Computed values

Formula; Space group; Case; Functional; Remark; Result
orthorhombic TiSi₂; Fddd; C54 (axis setting b < a < c), under negative hydrostatic pressure; GGA-PBEsol; past the first instability in r2SCAN; "hydrostatic tensile stress (at 10% mean linear strain) 22.7 GPa; hydrostatic tensile stress (at 11% mean linear strain) 22.9 GPa; hydrostatic tensile stress (at 12% mean linear strain) 23.0 GPa; hydrostatic tensile stress (at 14% mean linear strain) 23.1 GPa; hydrostatic tensile stress (at 16% mean linear strain) 22.8 GPa; hydrostatic tensile stress (at 18% mean linear strain) 22.3 GPa"
rhombohedral GeTe; R3m; polar rhombohedral structure, in hydrostatic tension; GGA-PBEsol; -; "hydrostatic tensile stress (at 0.8% mean linear strain) 0.94 GPa; hydrostatic tensile stress (at 2% mean linear strain) 2.07 GPa; hydrostatic tensile stress (at 4% mean linear strain) 3.34 GPa; hydrostatic tensile stress (at 5% mean linear strain) 3.71 GPa; hydrostatic tensile stress (at 6% mean linear strain) 3.90 GPa; hydrostatic tensile stress (at 6.7% mean linear strain) 3.98 GPa"